DFT results

Compound & Symmetry & System & Method & Remark & Change in volume [%] \\
\hline
Ge7Si6C3 & R3m & pressurized to 6 GPa & r2SCAN & - & -5.484 \\
Ga2TeS & P4/mmm & pressurized to 4 GPa & r2SCAN & - & -5.300 \\
Hf5Ge3 & P63/mcm & at 8 GPa & r2SCAN & - & -4.927 \\
C4H10O & P1 & pressurized to 3 GPa & rVV10 & doubtful & -13.53 \\
PbIn2SnO6 & R-3 & pressurized to 6 GPa & HSE06 & - & -5.476 \\
Sc2CuInO5 & P3m1 & pressurized to 9 GPa & r2SCAN & - & -9.703 \\
SbNiF6 & R-3 & pressurized to 4.5 GPa & r2SCAN & - & -12.43 \\
Ta5Mn4Ni & P4/mmm & pressurized to 16 GPa & r2SCAN & - & -5.615 \\
B4NP2As & P3m1 & pressurized to 5 GPa & r2SCAN & - & -2.635 \\
Pt2Al3 & P63/mmc & at 9 GPa & r2SCAN & - & -5.412 \\
Sc2TiInO6 & R3 & pressurized to 2 GPa & r2SCAN & - & -1.047 \\
Sc3InAlN5 & R3m & pressurized to 4 GPa & r2SCAN & - & -1.766 \\
Ni2SSe2 & R-3m & pressurized to 1.5 GPa & r2SCAN+rVV10 & - & -1.917 \\
FeBr3 & R-3 & at 1 GPa & r2SCAN+rVV10 & - & -4.717 \\
4H-stannic sulfide & P63mc & pressurized to 6 GPa & r2SCAN+D3(BJ) & - & -11.76 \\
carbon ditelluride & P42/mnm & pressurized to 8 GPa & r2SCAN+D3(BJ) & - & -37.10 \\
Zr5S4 & I4/m & at 10 GPa & r2SCAN & - & -8.669 \\
Mg2Ge5ZnO8 & P4mm & pressurized to 0.5 GPa & r2SCAN+rVV10 & - & -1.440 \\
MnCoZn2 & I4/mmm & pressurized to 9 GPa & PBEsol & - & -5.384 \\
tantalum disulphide & R-3m & pressurized to 6 GPa & r2SCAN+D3(BJ) & - & -8.982 \\
carbon dioxide & P42/mnm & pressurized to 4 GPa & HSE06+D3 & - & -21.74 \\
Sb2Se2Te & R-3m & pressurized to 1 GPa & HSE06+D3 & - & -3.205 \\
Ge8SiC7 & P3m1 & pressurized to 0.5 GPa & r2SCAN+rVV10 & - & -0.896 \\
ScBi3Ru2O9 & C2/m & pressurized to 20 GPa & r2SCAN & - & -10.31 \\
Sn2Ge2SSe3 & I4/mmm & at 4 GPa & r2SCAN & - & -5.803 \\
HgGaSe2 & I4/mcm & pressurized to 8 GPa & r2SCAN & - & -15.35 \\
Cs2BaSrTe2F2 & P4mm & pressurized to 1.5 GPa & HSE06 & - & -5.337 \\
CAl4Cl6O & R3m & pressurized to 1 GPa & HSE06+D3 & - & -7.864 \\
Au2In2Sb & P3m1 & pressurized to 2 GPa & r2SCAN & - & -2.854 \\
Cr2B & I4/mcm & at 3 GPa & r2SCAN & - & -0.936 \\
SrO2 & I4/mmm & at 12 GPa & HSE06 & - & -10.63 \\
SiTe2 & I4/mcm & at 1.5 GPa & r2SCAN & - & -3.100 \\